Computed values

Within PBEsol ΔSCF on HSE06 geometries, a Si atom (bonded to 1 H at 1.55 Å, 1 O at 1.73 Å and 3 Si at 2.40 to 2.52 Å; bonded to the added H; 2.0 Å into the Si from the interface) at interstitial H (charge -1; 2.5 Å into the Si from the interface) in a stack of SiO2 on Si(001) (model 2) (remark: atoms' shifts narrowly missed their lab check; one small model of the interface; the frozen core made Si's shifts 12% too large in test molecules) is found to have a Si 2p core-level shift (CLS) referenced to the same atom in the defect-free cell of -0.87 eV, a Si 2p ΔBE, initial-state part (with defect minus without, same atom) of -0.86 eV and a final-state (screening) contribution to the Si 2p binding energy shift relative to the same atom in the defect-free structure of -0.01 eV.

A Si atom (bonded to 3 O at 1.61 to 1.67 Å and 1 C at 1.85 Å; 0.9 Å into the amorphous SiO2 from the interface at the C face (000-1) of 4H-SiC) in a stack of model 4 of SiO2 on polar 4H-SiC surfaces was studied in PBEsol ΔSCF on HSE06 geometries (remark: atoms' shifts narrowly missed their lab check; one small model of the interface; the frozen core made Si's shifts 12% too large in test molecules; includes this model's interface dipole), where its E_B − ⟨E_B⟩ for Si 2p (average taken inside the 4H-SiC) equals 1.71 eV, its initial-state Si 2p CLS relative to the 4H-SiC interior mean equals 0.91 eV and its final-state part of the Si 2p CLS (vs. 4H-SiC interior mean) equals 0.80 eV.